First-principles data

Cd4 Se3 Te1 [Pm] / HSE06 / E$_{form}$: -0.71 eV per atom
PtNiB₂ [Pmn2₁] / HSE06 / E$_{form}$: -0.11 eV per atom
lead aluminum niobium oxide (Pb$_2$AlNbO$_6$) [Pmm2] / OFR2 (remark: doubtful: it includes the strain energy of another functional's geometry) / E$_{form}$: -2.25 eV per atom
Mg$_3$Nb$_2$ intermetallic [R$\bar{3}$m] / PBEsol / E$_{form}$: 0.22 eV per atom
NbMo$_2$ intermetallic [Cmcm] / HSE06 / E$_{form}$: -0.13 eV per atom
rhodium lithium silicide (Rh$_2$LiSi$_2$) [P4/mbm] / LDA / E$_{form}$: -0.82 eV per atom
Ga2 Se1 Te2 [I4$_1$md] / revTPSS (remark: doubtful: it includes the strain energy of another functional's geometry) / E$_{form}$: -0.35 eV per atom
AuAg intermetallic [P$\bar{3}$m1] / r2SCAN / E$_{form}$: -0.03 eV per atom; vs measured: Ag0.5Au0.5 (alloy, Fm-3m): formation enthalpy = -0.95 kcal/mol (solid solution)
IrAgCu$_2$Al$_4$ intermetallic [Cmm2] / HSE06 (remark: doubtful: it includes the strain energy of another functional's geometry) / E$_{form}$: -0.35 eV per atom
magnesium zinc oxide (Mg$_3$ZnO) [Pm$\bar{3}$m] / r2SCAN / E$_{form}$: -0.99 eV per atom
P1 Rb3 Te4 [I$\bar{4}$3m] / PBEsol / E$_{form}$: -0.56 eV per atom
Mg$_4$AgAl intermetallic [I422] / r2SCAN / E$_{form}$: -0.06 eV per atom
LiScCuAl intermetallic [F$\bar{4}$3m] / mBEEF / E$_{form}$: -0.40 eV per atom
Ca4 Po3 Te1 [Pm$\bar{3}$m] / PBEsol / E$_{form}$: -1.45 eV per atom
BeZn2SeTeS [Cm] / HSE06 / E$_{form}$: -0.76 eV per atom
YLiAu4 [R3m] / r2SCAN / E$_{form}$: -0.63 eV per atom